{"compound": "alpha′-CoFe", "system": "dilute-limit P incorporation", "method": "r²SCAN", "remark": "it replaces Fe", "dissolution energy at saturation [eV]": 0.59, "solute misfit volume [Å³ per solute atom]": -1.8}